Q: What does OFR2 give for half-Heusler LiInGe (F-43m, No. 216)?
A: The density of states within about 0.2 eV of the Fermi energy is 0.013 states/eV per atom.